DFT results

hexagonal La2O3 (P-3m1), Hf on La's site next to a vacancy of O, charge 0, spin 1/2, on the O site with 4 La at a mean 2.39 Å, about Cs symmetry, nucleus: La with 7 O at 2.37 to 2.78 Å, 3.86 Å from the atom with the most spin by DD-PBE0 on HSE06 geometries (remark: hardly checked against measurements for such a metal; this charge is never the stable one; the orbital term is left out, and may be large; the isotropic part lacks core polarization) => ¹³⁹La Fermi contact hyperfine coupling -9.64 MHz, ¹³⁹La dipolar hyperfine term A_dip (A∥ = A_iso + 2A_dip) 2.34 MHz
α-Al2O3 (R-3c), La on Al's site next to interstitial H, charge 0, spin 1/2, about C1 symmetry, nucleus: La with 9 O at 2.14 to 2.89 Å and 1 H at 2.82 Å, part of the defect, 2.82 Å from the atom with the most spin by DD-PBE0 on HSE06 geometries (remark: this charge is never the stable one; the isotropic part lacks core polarization) => ¹³⁹La Fermi contact hyperfine coupling -11.6 MHz, ¹³⁹La dipolar hyperfine term A_dip (A∥ = A_iso + 2A_dip) -0.89 MHz
HfZrO4 (Pc), La on Hf's site next to Sc on Hf's site, polar orthorhombic phase, Hf and Zr in alternate (001) planes, charge -1, spin 1/2, about C1 symmetry, nucleus: La with 8 O at 2.30 to 2.94 Å, part of the defect, 2.31 Å from the atom with the most spin by r2SCAN on HSE06 geometries (remark: this charge is never the stable one; the isotropic part lacks core polarization) => ¹³⁹La Fermi contact hyperfine coupling 143 MHz, ¹³⁹La dipolar hyperfine term A_dip (A∥ = A_iso + 2A_dip) 48.6 MHz
monoclinic ZrO2, C(O)-La(Zr) complex, charge 0, spin 1/2, on the O site with 4 Zr at a mean 2.21 Å, about C1 symmetry, nucleus: La with 6 O at 2.25 to 2.46 Å and 1 C at 2.57 Å, part of the defect, 2.57 Å from the atom with the most spin by DD-PBE0 on HSE06 geometries (remark: the isotropic part lacks core polarization) => ¹³⁹La Fermi contact hyperfine coupling 4.40 MHz, ¹³⁹La dipolar hyperfine term A_dip (A∥ = A_iso + 2A_dip) 16.9 MHz